According to r2SCAN+rVV10, polar Pca2₁ Hf0.5Zr0.5O2 containing Ba on 6.25% of cation sites together with compensating O-site vacancies on 3.12% of O sites (no applied stress, one SQS realization with cell contents Hf15Zr15Ba2O62) has a mean Bader charge of Ba of 1.53 e, a mean Bader charge of Hf of 2.72 e, a mean Bader charge of Zr of 2.68 e and a mean Bader charge of O of -1.35 e.
At the r2SCAN+rVV10 level, monoclinic (P21/c) ZrO2 with Ba on 3.12% of the cation sites and compensating vacancies on 1.56% of the O sites (clamped to the polar phase's (001) plane at 0% biaxial strain, in its own lowest orientation, one quasi-random Zr31BaO63 cell) shows a mean Bader charge of Ba of 1.54 e, a mean Bader charge of Zr of 2.68 e and a mean Bader charge of O of -1.34 e.
According to r2SCAN+rVV10, Ba-doped tetragonal (P42/nmc) ZrO2 with Ba on 9.38% of cation sites and compensating vacancies on 4.69% of O sites (no applied stress, one SQS realization with cell contents Zr29Ba3O61) (remark: the tetragonal cell is distorted, and is tetragonal only on average) has a mean Bader charge of Ba of 1.54 e, a mean Bader charge of Zr of 2.68 e and a mean Bader charge of O of -1.35 e.
At the r2SCAN+rVV10 level, polar Pca2₁ HfO2 containing Ba on 3.12% of cation sites together with compensating O-site vacancies on 1.56% of O sites ((001) film, in-plane biaxial strain 0%, a single quasi-random Hf31BaO63 configuration) shows a mean Bader charge of Ba of 1.52 e, a mean Bader charge of Hf of 2.73 e and a mean Bader charge of O of -1.36 e.